* Sr2Ir2InSn3 in Cm: r2SCAN 44 component of the elastic stiffness tensor in Voigt notation 67.1 GPa, 55 component of the elastic stiffness tensor in Voigt notation 35.5 GPa, 66 component of the elastic stiffness tensor in Voigt notation 30.8 GPa, 15 component of the elastic stiffness tensor in Voigt notation -0.5 GPa, 25 component of the elastic stiffness tensor in Voigt notation 1.4 GPa, 35 component of the elastic stiffness tensor in Voigt notation 0.1 GPa
* NdIrGe2 in Immm: r2SCAN 11 component of the elastic stiffness tensor in Voigt notation 215 GPa, 12 component of the elastic stiffness tensor in Voigt notation 64.1 GPa, 13 component of the elastic stiffness tensor in Voigt notation 100 GPa, 22 component of the elastic stiffness tensor in Voigt notation 250 GPa, 23 component of the elastic stiffness tensor in Voigt notation 73.0 GPa, 33 component of the elastic stiffness tensor in Voigt notation 199 GPa
* Mg2SnGeP4 in I-4: r2SCAN 16 component of the elastic stiffness tensor in Voigt notation 0.5 GPa
* RhIr5B4 in C2/m: r2SCAN 46 component of the elastic stiffness tensor in Voigt notation 25.8 GPa
* CoRu3As8 in P2/m: r2SCAN 46 component of the elastic stiffness tensor in Voigt notation -4.1 GPa
* K2B4O5(OH)4·H2O in P-1: r2SCAN 45 component of the elastic stiffness tensor in Voigt notation 1.8 GPa, 46 component of the elastic stiffness tensor in Voigt notation -4.8 GPa, 56 component of the elastic stiffness tensor in Voigt notation -3.0 GPa
* Zr4Ru2In5 in P2/m: r2SCAN 44 component of the elastic stiffness tensor in Voigt notation 60.6 GPa, 55 component of the elastic stiffness tensor in Voigt notation 42.6 GPa, 66 component of the elastic stiffness tensor in Voigt notation 59.3 GPa, 15 component of the elastic stiffness tensor in Voigt notation -19.1 GPa, 25 component of the elastic stiffness tensor in Voigt notation 0.3 GPa, 35 component of the elastic stiffness tensor in Voigt notation 10.3 GPa
* FrAcF4 in P4/mmm: r2SCAN 11 component of the elastic stiffness tensor in Voigt notation 99.7 GPa, 12 component of the elastic stiffness tensor in Voigt notation 29.4 GPa, 13 component of the elastic stiffness tensor in Voigt notation 28.6 GPa, 33 component of the elastic stiffness tensor in Voigt notation 82.1 GPa, 44 component of the elastic stiffness tensor in Voigt notation 17.7 GPa, 66 component of the elastic stiffness tensor in Voigt notation 18.9 GPa